Task: estimate the HSE06 hybrid DFT result for the O-site Cl dopant in low-density a-InGaZnO4 (4.75 g/cc) (remark: a learned potential made the glass; not checked against measurements; some of its traps are shallow in r2SCAN, and may ionise in a larger cell).
Answer: transition energy E(+1/-1), standard deviation over sites 0.20 eV

Task: estimate the PBE0-D3(BJ)//ωB97X-D3(BJ) result for the gas-phase DEA reaction WClBr + e⁻ → WCl⁻ + Br (remark: not checked against measurements; includes a large, rough spin-orbit shift; a ground state's spin is unsure).
Answer: thermochemical threshold E_th(0 K) 2.54 eV

Q: What does DFT (PBEsol) give for Cu(111) with 1/4 ML of substitutional Al in the topmost layer (remark: the added element's arrangement is assumed)?
A: The electron work function is 4.82 eV.

Task: estimate the LAK on r2SCAN geometries result for an In atom (with a share of the trapped electrons; neighbours O at 2.07, 2.13, 2.17 and 2.34 Å; nearest metal Ga at 2.88 Å; 1.51 Å from the defect) at an O vacancy (charge 0; the missing O was bonded to 2 In and 1 Ga; nearest metals In at 1.5 Å, In at 1.8 Å, Ga at 1.9 Å, Ga at 3.5 Å and In at 3.6 Å) in amorphous In-Ga oxide (In:Ga = 2:1) (remark: such values missed their lab check, which had only other elements; a learned potential made the glass; the sign means little, as η is near 1).
Answer: nuclear quadrupole interaction constant C_Q(¹¹⁵In) -198 MHz and EFG asymmetry parameter η 0.94

Task: estimate the DD-r2SCAN result for a carbon interstitial defect in w-AlN (total magnetic moment 1 μB for q = +1 and 2 μB for q = 0) (remark: the spin is unsure; such barriers missed their lab check, and real ones can be far lower).
Answer: ΔE_b for e⁻ capture (Marcus), initial charge state +1 1.19 eV and Marcus-theory energy barrier to hole capture, initial charge 0 1.01 eV

Task: estimate the HSE06 hybrid DFT result for interstitial H near SiO2 on Si-strained Si0.75Ge0.25(110) (5.2 Å from interface 2 in a-SiO2, bonded to 1 O for q = +1 and to 1 Si for q = -1) (remark: one site in one model; its depth differs with its charge).
Answer: total spin magnetic moment (q = -1) 0.00 μB, shortest bond length of the H atom, to Si, charge state -1 1.535 Å and q_IAO(H), charge state -1 -0.28 e

Q: What does ωB97M-V//ωB97X-D3(BJ) give for the gas-phase DEA reaction AlCl2(AsH3) + e⁻ → AlCl(AsH3)⁻ + Cl (remark: not checked against measurements)?
A: The thermochemical threshold E_th(0 K) is 3.06 eV.

Q: What does r2SCAN+rVV10 give for the head-to-tail 90° domain wall on (011) in polar orthorhombic (Pca21) Zr0.75Hf0.25O2 (a twin that exchanges b and c, by the operation (-a,c,b), cations ordered with one Hf in each 12-atom cell)?
A: The mean Hf bond length in the bulk-like region of a domain is 2.145 Å, the mean Zr bond length in the bulk-like region of a domain is 2.160 Å, the average zirconium bond length at the domain wall is 2.181 Å, the average hafnium bond length at the domain wall is 2.140 Å, the ⟨d(Hf)⟩, saddle point of wall motion is 2.192 Å and the ⟨d(Zr)⟩, saddle point of wall motion is 2.183 Å.